| crystal | space group | functional | formation energy [eV per atom] |
|---|---|---|---|
| tetragonal Mn3KO4 | I-4 | HSE06 | -1.72 |
| trigonal Cs2PF6I | P312 | r²SCANh | -2.80 |
| Mg3NiO4 | P4/mmm | r²SCAN+U+rVV10 | -2.60 |
| hexagonal Rh6NaGe4 | P-6m2 | PBEsol | -0.52 |
| hexagonal PtYGe | P63/mmc | r²SCAN | -1.18 |
| tetragonal AlPrSi | I41md | r²SCAN | -0.73 |
| orthorhombic MnMg2As2 | Ibam | PBE | -0.47 |
| orthorhombic CrTaScB6 | Pmma | PBE | -0.71 |